First-principles data

Q: What does ωB97M-V//ωB97X-D3(BJ) give for gaseous La(NEtMe)2 (name: bis(ethylmethylamido)lanthanum) (remark: not checked against measurements)?
A: The adiabatic electron affinity is 0.61 eV.

Q: What does ωB97M-V//ωB97X-D3(BJ) give for gaseous Fe(acac) (name: (acetylacetonato)iron) (remark: a ground state's spin is unsure)?
A: The adiabatic electron affinity is 0.65 eV.

Q: What does ωB97M-V//ωB97X-D3(BJ) give for gaseous YH(OiPr) (name: hydrido(isopropoxo)yttrium) (remark: not checked against measurements)?
A: The adiabatic electron affinity is 0.79 eV.

Q: What does PBE0-D3(BJ)//ωB97X-D3(BJ) give for gaseous Mn(iPr-amd)2 (name: bis(N,N'-diisopropylacetamidinato)manganese) (remark: not checked against measurements; the ion is at best metastable)?
A: The adiabatic electron affinity is -0.56 eV and the VDE of the anion is 0.61 eV.

Q: What does PBE0-D3(BJ)//ωB97X-D3(BJ) give for gaseous FeCpMe(CO)2 (name: dicarbonyl(cyclopentadienyl)(methyl)iron) (remark: not checked against measurements; the double hybrid and the other functionals disagree)?
A: The adiabatic electron affinity is 0.32 eV.

Task: estimate the ωB97M-V//ωB97X-D3(BJ) result for gaseous V(NtBu)I2 (name: (tert-butylimido)diiodovanadium) (remark: not checked against measurements).
Answer: adiabatic electron affinity 2.74 eV

Task: estimate the CCSD(T)//ωB97X-D3(BJ) result for gaseous ZrCpBr2 (name: dibromo(cyclopentadienyl)zirconium) (remark: not checked against measurements; a ground state's spin is unsure).
Answer: adiabatic electron affinity 1.09 eV and VDE of the anion 1.26 eV

Q: What does ωB97M-V//ωB97X-D3(BJ) give for gaseous YCp(SiH3) (name: (cyclopentadienyl)(silyl)yttrium) (remark: not checked against measurements)?
A: The adiabatic electron affinity is 0.93 eV.

Q: What does CCSD(T)//ωB97X-D3(BJ) give for gaseous Al(OH2) (name: aquaaluminium) (remark: not checked against measurements; a structure keeps a stray imaginary mode; the neutral has a lower form; this method's vertical and adiabatic electronic energies are in an impossible order, so at least one is poor)?
A: The adiabatic electron affinity (rearranged anion) is 2.84 eV.

Q: What does r²SCAN-D4//ωB97X-D3(BJ) give for gaseous MgH(NiPr2) (name: (diisopropylamido)hydridomagnesium) (remark: not checked against measurements; the ion is at best metastable)?
A: The adiabatic electron affinity is 0.20 eV and the VDE of the anion is 0.98 eV.

Q: What does r²SCAN-D4//ωB97X-D3(BJ) give for gaseous W(CO)3 (name: tricarbonyltungsten)?
A: The adiabatic electron affinity is 1.90 eV.

Task: estimate the B2GP-PLYP-D3(BJ)//ωB97X-D3(BJ) result for gaseous MnCp(CO)2(NCMe) (name: (acetonitrile)dicarbonyl(cyclopentadienyl)manganese) (remark: not checked against measurements; the double hybrid and the other functionals disagree; the ion may have a lower form; spin-contaminated).
Answer: adiabatic electron affinity (anion is a weakly bound complex of fragments) -0.57 eV

Q: What does CCSD(T)//ωB97X-D3(BJ) give for gaseous AsMe2(OSiMe3) (name: dimethyl(trimethylsiloxy)arsine) (remark: not checked against measurements; the ion is at best metastable)?
A: The adiabatic electron affinity (anion is a weakly bound complex of fragments) is -0.29 eV and the anion VDE (anion is a weakly bound complex of fragments) is 1.91 eV.

Task: estimate the CCSD(T)//ωB97X-D3(BJ) result for gaseous In(allyl)Me2 (name: (allyl)dimethylindium) (remark: not checked against measurements).
Answer: adiabatic electron affinity 0.51 eV and VDE of the anion 1.16 eV

Q: What does ωB97M-V//ωB97X-D3(BJ) give for gaseous MnCp(N2) (name: (cyclopentadienyl)(dinitrogen)manganese) (remark: not checked against measurements; a ground state's spin is unsure)?
A: The adiabatic electron affinity (anion is a weakly bound complex of fragments) is 0.99 eV.

Q: What does r²SCAN-D4//ωB97X-D3(BJ) give for gaseous TiH4 (name: titanium tetrahydride)?
A: The adiabatic electron affinity is 1.55 eV.